Computed values

The band of the bend of OH bonded to Si (mixed with the motion of the slab's own bonds; Si-O stretch of OH bonded to Si; the higher in wavenumber of 2 such; 3 modes per cell) at the reacting site before the step O-H* + HfBr4 → O-HfBr3* + HBr on α-cristobalite SiO2(101) slab bearing 4.9 single silanols (≡Si-OH) per square nanometer of surface (1.6 nm² surface cell) was studied in DFT (PBEsol) (remark: not checked against measurements; rough, from few k-points), where its infrared intensity (per cell, summed over both in-plane directions) equals 220 km/mol.

Within DFT (PBEsol), the band of the O-H stretch of weakly hydrogen-bonded OH bonded to two Al (mixed with the O-H stretch of hydrogen-bonded OH bonded to two Al; one mode per cell) at the reacting site after the step O-H* + SiMe3Cl → O-SiMe3* + HCl on OH-terminated α-Al2O3(0001) with 15.3 bridging OH nm⁻² (1.4 nm² surface cell) (remark: not checked against measurements; the product may have lower forms) is found to have an infrared intensity (per cell, field normal to the surface) of 59 km/mol.

Within DFT (PBEsol), the band of the Si-C stretch of CH3 bonded to Si (mixed with the wag of SiH2 bonded to C and Ge; one mode per cell) at the reacting site after the step SiH3CH3(g) → SiH2CH3* + H* (at the two atoms of one dimer (bare Si and bare Ge)) on clean Si(001)-2×1 (2.4 nm² cell) (remark: not checked against measurements; the product may have lower forms) is found to have an infrared intensity (per cell, field normal to the surface) of 10 km/mol.

The band of the bend of NH bonded to two Si (the 2nd highest in wavenumber of 4 such; one mode per cell) at the reacting site after the step N-H* + Si(nPr)Cl3 → N-Si(nPr)Cl2* + HCl on β-Si3N4(0001) surface terminated with 6.0 NH2 and 6.0 NH per nm² (1.5 nm² surface cell) was studied in DFT (PBEsol) (remark: not checked against measurements; the product may have lower forms; rough, from few k-points), where its infrared intensity (per cell, summed over both in-plane directions) equals 180 km/mol.